Calculated properties

Crystal  Symmetry  Case  Functional  Result
ScAgHfS<sub>4</sub>  Imma  -2% strain applied along the [010] axis  HSE06  longest center-to-vertex distance in the Hf coordination polyhedron 2.553 angstrom; ⟨ε<sub>⊥</sub>⟩ 0.654 %
hafnium silicate  Cmmm  -  HSE06  longest center-to-vertex distance in the Hf coordination polyhedron 2.089 angstrom
HfZrMo4O16  C2  at 5 GPa  r2SCAN  longest center-to-vertex distance in the Hf coordination polyhedron 2.236 angstrom; ΔV/V -4.563 %
HfZr<sub>2</sub>Pd<sub>4</sub>As<sub>4</sub>  Pm  +0.75% strain applied along the [001] axis  r2SCAN  longest center-to-vertex distance in the Hf coordination polyhedron 3.211 angstrom; ⟨ε<sub>⊥</sub>⟩ -0.253 %
HfTiCr4  Pmma  -4.5% uniaxial strain along [100]  r2SCAN  longest center-to-vertex distance in the Hf coordination polyhedron 3.040 angstrom; ⟨ε<sub>⊥</sub>⟩ 1.624 %
hafnium digermanide  Cmcm  -3% strain applied along the [100] axis  r2SCAN  longest center-to-vertex distance in the Hf coordination polyhedron 3.106 angstrom; ⟨ε<sub>⊥</sub>⟩ 0.884 %
HfCoGe  Pnma  -  r2SCAN  longest center-to-vertex distance in the Hf coordination polyhedron 3.464 angstrom
Hf<sub>2</sub>N<sub>2</sub>O  C2/m  +2% isotropic strain within the (001) plane  r2SCAN  longest center-to-vertex distance in the Hf coordination polyhedron 2.438 angstrom; (001) out-of-plane strain -1.310 %
Hf<sub>2</sub>CoSi<sub>2</sub>  C2/m  -1.5% isotropic strain within the (001) plane  r2SCAN  longest center-to-vertex distance in the Hf coordination polyhedron 3.521 angstrom; (001) out-of-plane strain 0.975 %
HfTiMo<sub>2</sub>O<sub>10</sub>  P-1  +2.4% strain applied along the [001] axis  r2SCAN  longest center-to-vertex distance in the Hf coordination polyhedron 2.128 angstrom; ⟨ε<sub>⊥</sub>⟩ -0.447 %
HfZr<sub>2</sub>S<sub>5</sub>Te  P1  -1% isotropic strain within the (001) plane  HSE06+D3  longest center-to-vertex distance in the Hf coordination polyhedron 2.532 angstrom; (001) out-of-plane strain 0.383 %
Hf3Zr2N4  C2/m  at 5 GPa  r2SCAN  longest center-to-vertex distance in the Hf coordination polyhedron 2.270 angstrom; ΔV/V -2.042 %
Cu<sub>4</sub>Cd<sub>2</sub>HfSnS<sub>8</sub>  Amm2  -  HSE06  longest center-to-vertex distance in the Hf coordination polyhedron 2.397 angstrom
AlWTiHf<sub>2</sub>N<sub>5</sub>  Imm2  -  r2SCAN  longest center-to-vertex distance in the Hf coordination polyhedron 2.304 angstrom
Hf<sub>3</sub>ZrPd<sub>4</sub>Ge<sub>4</sub>  Cm  -1% strain applied along the [100] axis  r2SCAN  longest center-to-vertex distance in the Hf coordination polyhedron 3.303 angstrom; ⟨ε<sub>⊥</sub>⟩ 0.250 %